SnGe2 (P-3m1), (11-20) surface, 8.6 Å film, hydrogen-capped; PET-OMat-S (machine-learned potential); surface formation energy with respect to the bulk and H<sub>2</sub> molecules: 0.278 J m⁻²
(11-20) ordered In<sub>0.5</sub>Ga<sub>0.5</sub>As surface (P3m1, trigonal), t<sub>film</sub> = 8.4 Å; PBE; CBM depth below vacuum: 4.0 eV
(110) FePtGa<sub>2</sub> surface (P4/mmm, tetragonal), t<sub>film</sub> = 10.5 Å; PBE (remark: doubtful: it includes the strain energy of another functional's geometry); surface energy γ: 1.0 J m⁻²
(11-20) Pb<sub>2</sub>SnSe<sub>3</sub> surface (P-3m1, trigonal), t<sub>film</sub> = 8.6 Å; HSE06; VBM depth below vacuum: 4.7 eV